Simulation summary

amorphous Ga-Zn oxide (Ga:Zn = 5:1), O atom (bonded to 3 Ga; 3.33 Å from the defect) at interstitial H (charge -1; as H on metal; nearest metals Zn at 1.6 Å, Ga at 1.7 Å, Ga at 3.0 Å, Ga at 3.1 Å and Ga at 3.6 Å) by r2SCAN (remark: not checked against measurements; a learned potential made the glass; usually not the lowest form at this charge; without the cell's charged background, about 0.2 eV higher per unit of positive charge; with the core hole its sign may differ) -> initial-state O 1s core-level binding energy shift relative to the O average in the defect-free film 0.61 eV, initial-state O 1s core-level shift (CLS) from the same atom's binding energy in the pristine structure 0.11 eV
clean monoclinic ZrO2(-111) surface, F atom (in F4W; bonded to W, and to Zr of the surface; F-W 2.18 Å, F-surface Zr 2.10 Å) of the adsorbed product of the step WF5* → WF4* + F* (earlier: WF6 dissociates at its bond to F), areal coverage of 0.75 per square nanometer by HSE06 ΔSCF on r2SCAN+rVV10 geometries (remark: not checked against measurements; the product may have lower forms) -> F 1s XPS chemical shift referenced to the F atom bonded to W in the free WF6 molecule -3.68 eV